DFT results

Mo(110)-(2×1) with 0.5 ML of O in threefold hollow sites, surface Mo atom (bonded to 2 O and 10 Mo, and to Cl of the adsorbate; 1.1 Å below the adsorbate-free surface's top heavy atom; one of 2 alike) beside the adsorbed product of the step HfCl4 → HfCl3* + Cl*, adsorbed at an areal density of 0.89/nm²; PBEsol ΔSCF on r²SCAN+rVV10 geometries (remark: its lab check passed, but had no case like this; the product may have lower forms); binding energy of the Mo 3d5/2 photoemission line (zero at the Fermi level, calibrated using one measured line) 228.24 eV; ΔBE(Mo 3d5/2) vs. the substrate peak 0.34 eV
amorphous Al2O3 film with Mo(110) top and bottom electrodes and 6.2 × 10¹⁴ cm⁻² of extra oxygen, Mo atom (bonded to 2 O at 2.06 to 2.23 Å and 7 Mo at 2.60 to 3.25 Å; 2.9 Å from the defect's centre; in the electrode's outer plane) at a Mo vacancy (0.3 Å outside the electrode's outer plane) in a stack; LAK ΔSCF on r²SCAN geometries (remark: atoms' shifts narrowly missed their lab check; one small model of the interface; the stack has a lower, rebuilt form); molybdenum 3d5/2 photoelectron binding energy Eb below the Fermi level, calibrated to one experimental reference line 228.16 eV; Mo 3d core-level shift relative to the mean binding energy inside the defect-free electrode 0.04 eV